Computed values

## tetragonal La3Cu4P4O2 (I4/mmm, #139)
r2SCAN results
calculated band gap: 0.0 eV

## Ti2Co2Cu (P4/mbm)
r²SCAN+rVV10 results
heat of formation: -0.2 eV per atom